First-principles data

| Compound | Symmetry | Case | Method | Result |
|---|---|---|---|---|
| CuCo6Ta | P4/mmm, #123 | ε_[001] = +1%, uniaxial | MACE-MPA-0 (machine-learned potential) | energy difference ΔE with respect to the unstrained lattice 0.428 meV per atom; uniaxial tensile stress (negative in compression) 1.240 GPa |
| Ag2Au5Mg | I4/mmm, #139 | -0.75% biaxial strain parallel to (100) | PET-OMAD-S (machine-learned potential) | energy difference ΔE with respect to the unstrained lattice 0.805 meV per atom; avg. in-plane stress (+ = tension) -1.041 GPa |
| MgCd3S2Te2 | Pmm2, #25 | (100)-plane biaxial strain: +1.6%, cell clamped out of plane | PET-OMat-S+D3(BJ) (machine-learned potential) | energy difference ΔE with respect to the unstrained lattice 4.769 meV per atom; avg. in-plane stress (+ = tension) 1.593 GPa |
| VTiN2 | R-3m, #166 | +2.4% axial strain along [11-20] at fixed cross-section | GFN1-xTB (tight binding) | energy difference ΔE with respect to the unstrained lattice 6.124 meV per atom; uniaxial tensile stress (negative in compression) 7.824 GPa |